Computed values

Within ωB97M-V/C-PCM//B3LYP-D4, the aqueous cleavage of the Si-Br bond of Si(SiH3)3-Br (a cluster model of silicon after a halogen's etch) by water (3 further explicit waters, in pure water, an alternative to the lowest path found, direct path with no adduct) (remark: this method missed its lab check; rough, as a constrained structure stands in for a saddle) is found to have a ΔG‡(25 °C, largest rise from reactants or any earlier minimum) of 29.3 kJ mol⁻¹.

Within LC-ωPBE-D3(BJ)/SMD//B3LYP-D4, Si–N bond cleavage in the silicon nitride cluster model Si(NH$_2$)$_3$-N(SiH$_3$)$_2$ by two HF molecules in aqueous solution (3 further explicit waters, etchant at 1 mol/L, its parts already together, an alternative to the lowest path found, associative path) (remark: this method missed its lab check; ωB97M-V's Si-N barriers are far below those from measured etch rates) is found to have a ΔG‡(25 °C, largest rise from reactants or any earlier minimum) of 94.4 kJ mol⁻¹.

Mo-O scission by HOAc (aqueous, MoO$_3$ modeled as the cluster MoO$_2$(OH)-OMoO$_2$OH) (3 further explicit waters, etchant at 1 mol/L, a path on which the metal first binds the new group) was studied in ωB97M-V/SMD//B3LYP-D4 (remark: this method missed its lab check; rough, as its top isn't a saddle; B3LYP-D4 and ωB97M-V disagree, so the saddle may be misplaced; the metal has fewer neighbors than in many solids, so may react far more easily than its film; the metal may hold too few waters; ωB97M-V's barriers on metals are below measured ones; forms with a further bridge, which can be much lower, were left out), where its ΔG‡(25 °C, largest rise from reactants or any earlier minimum) equals 67.3 kJ mol⁻¹ and its log₁₀(k$_{TST}$/s⁻¹) per bond (25 °C, [etchant] = 1 M) equals 1.0.

borosilicate glass B-O scission by HF (aqueous, cluster model BF$_2$-OSi(OH)$_3$) (3 further explicit waters, etchant at 1 mol/L, associative path) was studied in DLPNO-CCSD(T)/CBS//B3LYP-D4 plus ωB97M-V/SMD solvation (remark: this method missed its lab check; rough, as its top isn't a saddle), where its ΔG‡(25 °C, largest rise from reactants or any earlier minimum) equals 74.2 kJ mol⁻¹ and its log₁₀(k$_{TST}$/s⁻¹) per bond (25 °C, [etchant] = 1 M) equals -0.2.

Within ωB97M-V/C-PCM//B3LYP-D4, the aqueous cleavage of the P-O bond of PO(OH)2-OSi(OH)3 (a cluster model of phosphosilicate glass) by water (helped by H3PO4) (3 further explicit waters, etchant at 1 mol/L, an alternative to the lowest path found, associative path) (remark: this method missed its lab check) is found to have a ΔG‡(25 °C, largest rise from reactants or any earlier minimum) of 107.1 kJ mol⁻¹.

aqueous Si-O scission with HF$_2$⁻ as the etching species (Si(OSiH$_3$)F$_2$-OSiH$_3$ cluster for SiO$_2$) (3 further explicit waters, etchant at 1 mol/L, a second alternative to the lowest path found, associative path) was studied in r²SCAN-D4/SMD//B3LYP-D4 (remark: this method missed its lab check), where its ΔG‡(25 °C, largest rise from reactants or any earlier minimum) equals 23.2 kJ mol⁻¹.

Ge–H bond scission by OH⁻(aq) in the Ge(GeH$_3$)(OH)$_2$-H cluster model of germanium (3 further explicit waters, etchant at 1 mol/L, associative path) was studied in r²SCAN-D4/SMD//B3LYP-D4 (remark: this method missed its lab check; ωB97M-V's barriers for Ge and SiGe are far above those from measured etch rates), where its ΔG‡(25 °C, largest rise from reactants or any earlier minimum) equals 85.3 kJ mol⁻¹ and its log₁₀(k$_{TST}$/s⁻¹) per bond (25 °C, [etchant] = 1 M) equals -2.2.

Within LC-ωPBE-D3(BJ)/SMD//B3LYP-D4, Ge-H cleavage by H2O(l) in Ge(OH)$_3$-H (3 further explicit waters, in pure water, an alternative to the lowest path found, direct path with no adduct) (remark: this method missed its lab check; ωB97M-V's barriers for Ge and SiGe are far above those from measured etch rates) is found to have a ΔG‡(25 °C, largest rise from reactants or any earlier minimum) of 148.9 kJ mol⁻¹.